Compound, Space group, Case, Method, Computed VBM–CBM gap [eV]
monoclinic S2Sb, C2/m, -, HSE06+D3, 1.63
monoclinic AgAl2CuS3Te, Cm, -, PBEsol, 0.92
monoclinic Cu2GeSTe3Zn, Cm, ε_biax = +1.2% in the (001) plane, PBEsol, 0.00
PoSbBr, P3m1, -, TASK, 0.92
orthorhombic Au4BiIn2Sb, Amm2, -, vdW-DF2, 0.00
Rb3NaAu2Bi2, Pm, -, r2SCANh, 1.29
trigonal CGe5Si10, P3m1, ε_biax = +1% in the (0001) plane, PBEsol, 0.00
AsS2, C2/m, +1% uniaxial strain along [010], GW (G₀W₀@r2SCAN), 1.60